Calculated properties

| Crystal | Space group | System | Functional | Remark | Total energy with respect to the P63mc structure [meV atom⁻¹] |
|---|---|---|---|---|---|
| molybdenum mononitride | F-43m, No. 216 | - | PET-OMAD-S (machine-learned potential) | - | 413.3 |
| tetragonal AgI | P4/nmm | - | WC | doubtful: it includes the strain energy of another functional's geometry | 6.12 |
| zincblende SiGe | - | - | rVV10 | doubtful: it includes the strain energy of another functional's geometry | -13.34 |
| tungsten mononitride | C2/m, No. 12 | - | RPBE | doubtful: it includes the strain energy of another functional's geometry | 68.09 |
| 1T-stannic sulfide | - | - | PET-MAD-S 1.6+D3(BJ) (machine-learned potential) | - | 1.50 |
| gallium mononitride | P-6m2, No. 187 | - | GFN1-xTB (tight binding) | - | 378.5 |
| zinc-blende HfC | F-43m | - | r²SCAN | doubtful: it includes the strain energy of another functional's geometry | 94.68 |
| carborundum | P-6m2, No. 187 | - | WC | doubtful: it includes the strain energy of another functional's geometry | 1269 |
| 15R-zinc monosulfide | - | - | PBE+D3(BJ) | doubtful: it includes the strain energy of another functional's geometry | 0.45 |
| MgS | R3m | - | GGA-PBE | doubtful: it includes the strain energy of another functional's geometry | -1.27 |
| NdAuPb | P-3m1, No. 164 | - | SevenNet-0 (machine-learned potential) | - | 150.1 |
| wurtzite cadmium monosulfide | P6₃mc, No. 186 | initialized in the wurtzite phase | Stillinger-Weber (force field) | - | -0.01 |
| gallium monotelluride | R3m, No. 160 | - | MACE-MPA-0 (machine-learned potential) | doubtful: it includes the strain energy of another functional's geometry | -0.09 |
| 9R-barium manganese trioxide | - | - | r²SCAN | not the ground state; doubtful: it includes the strain energy of another functional's geometry | -11.93 |